DFT results

Calculations on an O atom (bonded to 3 In and 1 Zn; to 3 In and 2 Zn without the defect; 3.17 Å from the defect) at interstitial H (charge -1; as a hydroxyl; nearest metals Zn at 2.2 Å, Zn at 2.3 Å, In at 2.5 Å, In at 2.6 Å and In at 2.7 Å) in amorphous InGaZnO4 (cooled at 270 K/ps) with HSE06 on r2SCAN geometries (remark: such values missed their lab check; a learned potential made the glass; metals trap two of the electrons, and in HSE06 such forms are almost never as stable as charge +1; includes a lasting rearrangement of the glass) yield a quadrupole coupling C_Q of ¹⁷O of 2.04 MHz.
With RPBE//rev-vdW-DF2, we obtain for atomic Cl on Mo(321) (remark: the same calculation in rev-vdW-DF2 missed its lab check) an adsorption energy (negative if bound) of -4.27 eV and a formation energy (against HCl(g) and H2(g)) of -2.07 eV.
Calculations on (cyclopentadienyl)tris(dimethylamido)hafnium adsorbed on a full inhibitor layer of hexanethiol (bound by HexSH + OH* → C6H13S* + H2O; 4.2 per nm²), less one molecule per cell, on amorphous HfO2 film surface with an areal OH density of 6.7/nm² (slab cell with a surface area of 1.19 nm²) with transition-state theory on HSE06-D3(BJ)//r2SCAN+rVV10 (remark: not checked against measurements; one patch of a glass that a learned potential made; the reference layer relaxed to a lower form; with estimated vibrations) yield a Arrhenius activation energy of molecular desorption (250 °C) of 0.82 eV, a log10 of the rate constant of molecular desorption in s⁻¹ (150 °C) of 9.3, a log10 of the rate constant of molecular desorption in s⁻¹ (250 °C) of 11.2 and a log10 of the rate constant of molecular desorption in s⁻¹ (350 °C) of 12.4.
With r2SCAN on HSE06 geometries, we obtain for a vacancy of C in C (space group Fd-3m) (charge +1, spin 1/2, about C2v symmetry, nucleus: C with 4 C at 1.50 to 1.56 Å, 1.5 Å from the atom with the most spin, mean of 4 alike) a net spin on the atom (in its Voronoi cell) of -0.005 electrons.